Computed values

Formula, Space group, Theory, E_f [eV atom⁻¹]
SnGeSi, P3m1, r²SCAN, 0.10